We ran Stillinger-Weber (force field) on wurtzite SZn (space group P63mc) and found that its energy relative to the P3m1 structure is 0.00 meV/atom.